Computed values

HSE predicts that Au3TaTe4 in P-43m has a computed minimum vertical gap between the valence and conduction bands of 1.96 eV, a computed fundamental gap including spin–orbit effects of 1.65 eV and a computed spin-orbit-corrected direct band-gap energy of 1.91 eV.
r²SCAN gives Hf2Cu2GeSiAs2 in P-4m2 a formation energy from the elements of -0.57 eV atom⁻¹.
r²SCAN gives Sc6Au5Ga in Cmmm a cell volume per atom of 19.3 Å^3/atom.
r²SCAN gives CrFe4Rh5 in P4/mmm a modulus of rigidity (G) of 95.5 GPa, a modulus of elasticity of 248 GPa, a Poisson's coefficient ν of 0.30, a density ρ of 9.71 g cm⁻³, a K of 207 GPa and a Ranganathan–Ostoja-Starzewski anisotropy index of 0.39.
r2SCAN+U gives CuMnIrO6 in C2/c a cell volume per atom of 10.1 Å^3/atom.
r2SCAN+U+rVV10 gives TlMnBr3 in Pnma a Tl 6s PDOS per atom integrated over occupied states of 1.9, a barycentre of the filled part of the Tl 6s band referenced to the valence band edge Ev of -3.62 eV, a Tl 6p PDOS per atom integrated over occupied states of 0.9, a Mn 3d PDOS per atom integrated over occupied states of 5.2, a barycentre of the filled part of the Mn 3d band referenced to the valence band edge Ev of -3.42 eV and a Br 4p PDOS per atom integrated over occupied states of 5.5.
r²SCAN gives LaPdPt2 in R-3m a volume-normalised absorption cross-section of a small spherical particle in water over 400–700 nm of 14 μm²/μm³ and a volume-normalised absorption cross-section of a small spherical particle in water over 700–1350 nm of 4.2 μm²/μm³.
r2SCAN+rVV10 gives Cu2Sb2S5 in C2/m an unscreened intraband plasma energy of 2.42 eV, a lowest of the three principal unscreened plasma energies of 1.64 eV, a lowest-energy plasmon of 18.64 eV, a total solar absorptance of an opaque surface of 65 %, a fraction of daylight transmitted by a 10-nm-thick film of 51 % and a hyperbolic window width of 0.00 eV.
r2SCAN+rVV10 predicts that BaYSe2F in P4/mmm has a computed minimum vertical gap between the valence and conduction bands of 2.18 eV.
r²SCAN gives CrPuS3 in Pnma a Cr 3d PDOS per atom integrated over occupied states of 4.7, a mean energy of the filled chromium 3d states measured from the Fermi level of -2.79 eV, a Pu 6d PDOS per atom integrated over occupied states of 2.1, a Pu 5f PDOS per atom integrated over occupied states of 5.3, a mean energy of the filled plutonium 5f states measured from the Fermi level of -1.14 eV and a S 3p PDOS per atom integrated over occupied states of 4.5.
r²SCAN predicts that Sc2AuIn in Fm-3m has an electronic DOS at the Fermi energy of 0.56 per eV per atom.
r²SCAN gives Y6Ir5Au in Cmmm a resistivity–mean free path product along the worst axis of 16.7 ×10⁻¹⁶ Ω m² and a transport spin polarisation of 42 %.
r2SCAN+rVV10 gives Hg4TeSe3 in Pmn21 an electronic DOS at the Fermi energy of 0.005 per eV per atom.
r2SCAN+rVV10 gives CsNiPS4 in I4/mcm a CBM effective mass of 1.20 mₑ.
r²SCAN gives V2Co9Pd in P4/mmm a CIELAB lightness of 84, an a* of 2, a CIE 1976 b* coordinate of 1 and a chroma (C*ab) of 2.
r²SCAN predicts that ZrCu2Zn in P63/mmc has a real part of the dielectric function at 633 nm of 7.6 and an imaginary part of the dielectric constant at a wavelength of 633 nm of 15.